DFT results

Al-doped monoclinic HfO2 (P21/c) with Al on 12.5% of cation sites and charge-compensating vacancies on 3.12% of O sites, polar-phase (001) in-plane lattice, ε∥ = -2%, this phase in its lowest-energy epitaxial orientation, single quasirandom Hf28Al4O62 supercell / r²SCAN+rVV10 / effective CN of Al: 5.5 / average bond distance of Al to its bonded neighbors: 1.913 Å / effective CN of Hf: 6.4 / average bond distance of Hf to its bonded neighbors: 2.102 Å / effective CN of O: 3.2 / average bond distance of O to its bonded neighbors: 2.072 Å
zinc-blende aluminum phosphide in F-43m, B at the Al position, BTE-RTA at 300 K, neutral defect density of 1e20 cm^-3 / HSE06 (partly with r²SCAN force constants) + T-matrix and Boltzmann transport (remark: the same calculation in r2SCAN missed its lab check) / phonon frequency f_50 at 50% of the accumulated κph: 2.4 THz / phonon mean free path (MFP) at which cumulative κ reaches 50% of the total: 380 nm
alpha-alumina, Si-H pair (Si(Al)–H(i)), charge -1, C3 symmetry, atom: the defect's H, with 1 Si and 1 Al as neighbours / r2SCAN meta-GGA / Si-H-Al angle: 180 degrees
(11-20)-plane 180° domain wall of wz-GaN, (11-20) armchair IDB, εxx = εyy = +5% with z ∥ c / r²SCAN+rVV10 (remark: not checked against measurements) / domain wall formation energy per unit area: 288.7 mJ/m² / energy barrier for domain-wall motion by one step, per unit area: 226.1 mJ/m² / electric field at which the barrier to whole-wall motion vanishes at 0 K: 20 MV/cm / ΔP across the domain wall: 234.5 μC cm⁻²
pair of neutral N and Xe atoms in vacuum, most stable electronic state found within the spin-unrestricted approach / scalar-relativistic r²SCAN / total spin squared ⟨S²⟩ at an interatomic distance of 1.1 Å: 0.75 / total spin squared ⟨S²⟩ at an interatomic distance of 1.2 Å: 0.75 / total spin squared ⟨S²⟩ at an interatomic distance of 1.3 Å: 0.76 / total spin squared ⟨S²⟩ at an interatomic distance of 1.4 Å: 0.76 / total spin squared ⟨S²⟩ at an interatomic distance of 1.5 Å: 0.76 / total spin squared ⟨S²⟩ at an interatomic distance of 1.6 Å: 0.76
clean Ge(001)-(2×1), reaction PH3(g) → PH2* + H* (dissociative adsorption; PH2 goes to the Ga atom and H to the Ge atom) at the two atoms of one dimer (bare Ge and bare Ga), 2.56 nm² surface cell / r²SCAN+rVV10 (remark: this method missed its lab check on barriers) / relative energy of the transition state (zero = separated reactants): 0.20 eV / backward reaction barrier: 1.29 eV
Zr3Te in I-4, geometry optimized at the r²SCAN level / LAK + Boltzmann transport with a constant relaxation time (remark: the same calculation in r2SCAN missed its lab check on Hall coefficients for a constant mean free path) / low-field Hall coefficient R0 for H ∥ a at T = 295 K: -0.752 ×10⁻¹⁰ m³/C / ordinary Hall resistivity per unit field ρH/B at 295 K for weak B along c (negative for electron-like conduction): 10.7 ×10⁻¹⁰ m³/C / directional mean of the ordinary Hall coefficient for ωcτ ≪ 1 at 295 K (RH < 0 for electrons): 3.07 ×10⁻¹⁰ m³/C
gas-phase dissociative ionization e⁻ + MoO2EtCl → Mo(O)EtCl⁺ + O + 2 e⁻ / ωB97M-V//ωB97X-D3(BJ) (remark: not checked against measurements) / thermochemical threshold at 0 K: 13.78 eV
CH3C(CH2)CHC(CH2)(CH3)O(ads) → CH3C(CH)CH2(ads) + CH3C(CH2)O(ads) on Ru(10-15) / RPBE//rev-vdW-DF2 (remark: not checked against measurements) / ΔE of reaction with adsorbates at infinite separation: -0.92 eV
BH3 on the (111) surface of iridium / RPBE//rev-vdW-DF2 (remark: the same calculation in rev-vdW-DF2 missed its lab check on binding energies) / adsorption free energy in the harmonic approximation at 200 °C and 10 Pa: -1.01 eV / adsorption free energy in the harmonic approximation at 300 °C and 10 Pa: -0.76 eV / adsorption free energy in the harmonic approximation at 400 °C and 10 Pa: -0.52 eV
MoOI2 adsorbed on Mo(110) already carrying 8.0 O adatoms per square nanometre, surface cell area 1.12 nm² / RPBE//rev-vdW-DF2 (remark: the same calculation in rev-vdW-DF2 missed its lab check on clean surfaces; the layer rearranges into a higher form than its reference, and a lower one may exist) / adsorbate binding energy (negative = attractive): -2.25 eV
wz-ZnO with a cation-site Sr concentration of 8.33%, no applied stress, one quasirandom Zn44Sr4O48 supercell, single-domain homogeneous reversal by way of the h-BN-type structure / DFT-LDA (remark: not checked against measurements) / polarisation switching barrier: 128.7 meV per formula unit / relative energy of the reversed state (initial state = 0, dopants not redistributed): 0.4 meV per formula unit / spontaneous polarisation along c, taken as half the switched charge: 82.9 μC cm⁻²
Br2 adsorbate on a clean NiSi(010) substrate, space group Pnma (No. 62, standard setting), b shortest, coverage 0.89 per nm², reacted: split into 2 × Br (on Si), 1 Br-Br bond opened / RPBE (remark: the thin slab distorts; the surface is metastable, as it has a lower form) / closest bonding distance of adsorbate Br to surface Si: 2.30 Å
CO2 adsorbed on bare MgO(100), coverage 0.71 per nm², intact / r²SCAN+rVV10 / electronic adsorption energy ΔE_ads, exothermic negative: -0.80 eV
a-InGaZnO4 (cooling rate 270 K/ps), Zn atom (bonded to 4 O at 1.87 to 2.10 Å), melt-quench model no. 3, without defects / r2SCAN meta-GGA (remark: such values missed their lab check; a learned potential made the glass) / ⁶⁷Zn quadrupolar coupling constant C_Q: 22.6 MHz / electric field gradient asymmetry parameter: 0.38
rutile modification of TiO2, (101) film strained 25% of the way to the lattice of MoO2, space group P21/c, the ideal rutile cell's axes / DFT-LDA (remark: not checked against measurements) / unit cell parameter a: 4.555 Å / lattice parameter b: 4.617 Å / lattice parameter c: 2.911 Å / volume per f.u.: 30.61 Å^3 / maximum lattice angle deviation from 90°: 0.8 degrees
clean RuAl(110), Cl atom (bonded to Al and 2 Ru of the surface; one of 2 alike) of reacted NbCl5 (split into Cl3Nb (on Al and Ru) and 2 × Cl (on Al and Ru)), at a coverage of 1.00/nm² / r²SCAN+rVV10 (remark: other products may be lower) / distance from adsorbate Cl to the bonded surface Al atom: 2.40 Å / shortest Cl(adsorbate)–Ru(surface) bond length: 2.47 Å / longest Cl–Ru(surf) bond length: 2.49 Å / perpendicular height above the outermost heavy atom of the adsorbate-free substrate: 1.9 Å
Ga-doped monoclinic Hf0.5Zr0.5O2 (P21/c) with Ga on 6.25% of cation sites and charge-compensating vacancies on 1.56% of O sites, polar-phase (001) in-plane lattice, ε∥ = +1%, this phase in its lowest-energy epitaxial orientation, single quasirandom Hf15Zr15Ga2O63 supercell / r²SCAN+rVV10 / ⟨Z*⟩ of Ga: 3.50 e / ⟨Z*⟩ of Hf: 5.14 e / ⟨Z*⟩ of Zr: 5.24 e / ⟨Z*⟩ of O: -2.58 e
amorphous 1:4:1 indium-gallium-zinc oxide, O atom (bonded to 1 In and 3 Ga at 1.87 to 2.56 Å), melt-quench model no. 1, without defects / r²SCAN with semicore states (remark: such values missed their lab check; a learned potential made the glass) / C_Q (e²qQ/h) of ¹⁷O: -2.14 MHz
an O vacancy in amorphous In-Ga oxide (In:Ga = 1:5), 180-atom sample no. 2, Fermi level at the conduction band minimum, against ½O2 / HISS (remark: a learned potential made the glass; not checked against measurements) / formation energy of the energetically most favourable site, charge +2: 4.11 eV / formation energy of the energetically most favourable site, charge 0: 3.21 eV
CO adsorbed on a free monolayer of WS2, coverage 0.72 per nm², intact / RPBE-D3//r²SCAN+rVV10 (remark: not checked against measurements) / electronic adsorption energy ΔE_ads, exothermic negative: -0.14 eV
Al5Mo in R-3c, off-stoichiometric, +0.2 at.% Mo / r²SCAN + dilute-defect thermodynamics (remark: this method missed its lab check on diffusion in compounds; a lower path may exist) / effective activation energy for divacancy-mediated diffusion in the basal plane at 300 °C (formation + migration): 7.36 eV / effective activation energy for Mo interstitial-mediated diffusion in the basal plane at 300 °C (formation + migration): 5.43 eV
H–Si(100)(2×1) with one Si–H bond per dimer atom, Ru atom (in C5H5Ru; bonded to 5 C, and to 3 Si of the surface) of the adsorbed product of the step Si-H* + RuCp2 → Si-Ru(C5H5)* + CpH, at a coverage of 0.85/nm² / r²SCAN on r²SCAN+rVV10 geometries (remark: the product may have lower forms) / Bader effective charge of ruthenium in the ground state: -0.16 e
amorphous In-Ga oxide (In:Ga = 1:2), In atom (neighbours O at 2.04, 2.09, 2.17, 2.17 and 2.25 Å; nearest metal Ga at 3.14 Å; 4.07 Å from the defect) at interstitial H (charge 0; as H on metal; nearest metals Ga at 2.0 Å, Ga at 2.7 Å, Ga at 2.8 Å, Ga at 3.0 Å and Ga at 3.1 Å) / HSE06 on r²SCAN geometries (remark: a learned potential made the glass; this method's Ga and In couplings were 30 to 70% too small in two measured radicals; the isotropic part lacks core polarization; this form is never the stable one in HSE06) / A_iso(¹¹⁵In): 42.3 MHz / principal hyperfine parameter Aii of ¹¹⁵In (smallest in magnitude): 40.4 MHz / principal value of A(¹¹⁵In) with the second-largest magnitude: 40.6 MHz / ¹¹⁵In hyperfine coupling tensor principal component (largest in magnitude): 45.9 MHz
hydrogenated amorphous silicon carbonitride (SiCN:H) with 39% H (modelled as Si36N22C28H54), one Xe atom, at one cell's lowest site, centred 2.96 Å from the nearest atom of the undisturbed glass, closest contact Xe to H 3.05 Å / PBE0-D3(BJ) on r²SCAN+rVV10 geometries (remark: not checked against measurements; the glass is a bond-switching model) / gas insertion energy E_ins (w.r.t. the free gas, negative for binding): -0.46 eV
hydroxylated m-ZrO2(-111) with 4.5 × 10¹⁴ bridging OH/cm², reaction O-H* + HfCp2Me2 → O-Hf(C5H5)2Me* + CH4 (HfCp2Me2 = bis(cyclopentadienyl)dimethylhafnium), at a gas pressure of 10 Pa, in a 1.33 nm² simulation cell / transition-state theory on ωB97M-V//r²SCAN+rVV10 (remark: r2SCAN+rVV10 missed its lab check on sticking probabilities; includes a rearrangement of the surface) / Arrhenius activation energy of the reaction from the adsorbed state at 250 °C: 0.46 eV / log10(k/s⁻¹) from the adsorbed state at 250 °C: 7.5
gas-phase reaction Rh(CH2CHCH2)3 → RhH(CH2CHCH2)2 + CH2CCH2 / optB88-vdW//PBE0-D3(BJ) (remark: not checked against measurements) / reaction enthalpy at 298 K: 174.2 kJ/mol
Cl/GaAs(110) with 1.5 Cl atoms nm⁻² adsorbed on the originally clean surface, 1.35 nm² surface cell / r²SCAN+rVV10 (remark: from a provisional projection) / initial-state average ICOHP of the back bonds to Ga left unbroken, for surface As that gains 1 added Cl neighbours: -5.25 eV / average As-Ga back-bond ICOHP after surface modification (unbroken bonds, surface As with 1 added Cl): -4.68 eV
PBr⁺ formation from gas-phase PBr2 (e⁻ + PBr2 → PBr⁺ + Br + 2e⁻) / CCSD(T)//ωB97X-D3(BJ) (remark: not checked against measurements) / thermochemical threshold at 0 K: 11.54 eV
the reaction CHNH* → CH* + NH* on Ni-terminated δ-Ni2Si(100) (axes b < a < c) / RPBE//rev-vdW-DF2 / ETS − EIS, with the adsorbed reactant as initial state: 1.61 eV
the gas-phase dissociation PhOMe⁻ (in loosely held pieces) → OPh + CH3⁻, parent molecule: anisole / ωB97M-V//ωB97X-D3(BJ) (remark: not checked against measurements; the ion is at best metastable) / D(0 K): 2.25 eV
gas-phase dissociative ionization e⁻ + GeH3(OtBu) → GeH3 + OtBu⁺ (rearranged) + 2 e⁻ / r²SCAN-D4//ωB97X-D3(BJ) (remark: not checked against measurements) / thermochemical threshold at 0 K: 9.41 eV